{"compound": "Al2 As1 B1 P2", "space_group": "P3m1, no. 156", "system": "(112̄0) surface plane, 3.7-Å-thick slab", "method": "r2SCAN meta-GGA", "surface energy [J/m²]": 0.68}
{"compound": "Zr4CoNi", "space_group": "I422", "system": "(100) surface, 12.7 Å film", "method": "DFT-LDA", "remark": "doubtful: it includes the strain energy of another functional's geometry", "surface energy [J/m²]": 2.19}
{"compound": "F1 Mg2 N1", "space_group": "I4₁/amd, no. 141", "system": "(110) surface plane, 8.9-Å-thick slab", "method": "r2SCAN+D3(BJ)", "remark": "doubtful: it includes the strain energy of another functional's geometry", "surface energy [J/m²]": 2.52}
{"compound": "TiRhGe", "space_group": "P63/mmc", "system": "(10-10) surface, 11.2 Å film", "method": "HSE06 hybrid DFT", "remark": "doubtful: it includes the strain energy of another functional's geometry", "surface energy [J/m²]": 2.08}
{"compound": "Ag1 Au1 In2 Ni1", "space_group": "P3m1, no. 156", "system": "(112̄0) surface plane, 4.4-Å-thick slab", "method": "DFT (PBEsol)", "surface energy [J/m²]": 0.96}
{"compound": "Pb4SnSe4Te", "space_group": "Cm", "system": "(010) surface, 6.5 Å film", "method": "HSE12s", "remark": "doubtful: it includes the strain energy of another functional's geometry", "surface energy [J/m²]": 0.40}
{"compound": "Co2 Ni4 Pd3", "space_group": "C2/m, no. 12", "system": "(001) surface plane, 11.0-Å-thick slab", "method": "r2SCAN meta-GGA", "surface energy [J/m²]": 2.01}
{"compound": "B1 Ni6 Sn2", "space_group": "Fm3̄m, no. 225", "system": "(111) surface plane, 13.0-Å-thick slab", "method": "DFT (PBEsol)", "surface energy [J/m²]": 1.45}
{"compound": "Sn1 Zr2", "space_group": "I4/mmm, no. 139", "system": "(001) surface plane, 14.3-Å-thick slab", "method": "WC", "remark": "doubtful: it includes the strain energy of another functional's geometry", "surface energy [J/m²]": 2.54}
{"compound": "Pd1 Rh2 Ti3", "space_group": "P4/mmm, no. 123", "system": "(101) surface plane, 11.2-Å-thick slab", "method": "rMS-RPBEl", "remark": "doubtful: it includes the strain energy of another functional's geometry", "surface energy [J/m²]": 2.10}
{"compound": "Mg1 Rh4 Zn3", "space_group": "R3̄m, no. 166", "system": "(112̄0) surface plane, 6.4-Å-thick slab", "method": "DFT (PBEsol)", "surface energy [J/m²]": 1.93}
{"compound": "Mg1 Pb2 S1 Se2", "space_group": "Imm2, no. 44", "system": "(010) surface plane, 11.8-Å-thick slab", "method": "HISS", "remark": "doubtful: it includes the strain energy of another functional's geometry", "surface energy [J/m²]": 0.11}
{"compound": "Ti6Ga2As", "space_group": "P-62m", "system": "(10-10) surface, 18.1 Å film", "method": "AM05", "remark": "doubtful: it includes the strain energy of another functional's geometry", "surface energy [J/m²]": 2.40}
{"compound": "Al1 Co1 Ir1 Ti1", "space_group": "P4mm, no. 99", "system": "(110) surface plane, 10.6-Å-thick slab", "method": "r2SCAN meta-GGA", "surface energy [J/m²]": 1.73}
{"compound": "Co1 Ni4 Rh4", "space_group": "I4/mmm, no. 139", "system": "(100) surface plane, 7.6-Å-thick slab", "method": "r2SCAN meta-GGA", "remark": "doubtful: it includes the strain energy of another functional's geometry", "surface energy [J/m²]": 2.36}
{"compound": "B2 Cr3", "space_group": "P4/mbm, no. 127", "system": "(101) surface plane, 7.6-Å-thick slab", "method": "HISS", "remark": "doubtful: it includes the strain energy of another functional's geometry", "surface energy [J/m²]": 4.14}
{"compound": "LaZrSi", "space_group": "P4/nmm", "system": "(100) surface, 6.4 Å film", "method": "DFT (PBEsol)", "surface energy [J/m²]": 1.44}
{"compound": "Mo3 Nb2 Si10", "space_group": "Fmmm, no. 69", "system": "(010) surface plane, 8.0-Å-thick slab", "method": "HSE06 hybrid DFT", "remark": "doubtful: it includes the strain energy of another functional's geometry", "surface energy [J/m²]": 2.28}
{"compound": "Pd4SiP", "space_group": "I41/amd", "system": "(110) surface, 4.0 Å film", "method": "r2SCAN meta-GGA", "surface energy [J/m²]": 1.09}
{"compound": "Mg1 Sb2 Sr2", "space_group": "Cmc2₁, no. 36", "system": "(100) surface plane, 9.5-Å-thick slab", "method": "SCAN+rVV10", "remark": "doubtful: it includes the strain energy of another functional's geometry", "surface energy [J/m²]": 0.87}
{"compound": "Au1 Ba1 Sb1 Te3", "space_group": "P2₁/m, no. 11", "system": "(010) surface plane, 8.9-Å-thick slab", "method": "DFT (PBEsol)", "surface energy [J/m²]": 0.34}
{"compound": "Ba3LaAg4", "space_group": "P4/mmm", "system": "(110) surface, 5.6 Å film", "method": "DFT (PBEsol)", "surface energy [J/m²]": 0.51}
{"compound": "Ag3 Al2 Ga1", "space_group": "Pmmn, no. 59", "system": "(010) surface plane, 13.1-Å-thick slab", "method": "DFT (PBEsol)", "surface energy [J/m²]": 1.09}
{"compound": "Al1 In2", "space_group": "C2/c, no. 15", "system": "(001) surface plane, 13.3-Å-thick slab", "method": "HISS", "remark": "doubtful: it includes the strain energy of another functional's geometry", "surface energy [J/m²]": 0.54}